Calculated properties

With HSE, we obtain for NaLiRhF$_5$ [C2/c] a computed lowest direct bandgap of 3.71 eV and a computed electronic band gap E$_g$ with SOC included of 3.66 eV.

Calculations on K$_3$NdY$_2$Se$_6$ [C2/m] with HSE (remark: 4f levels left out) yield a computed lowest direct bandgap of 3.20 eV.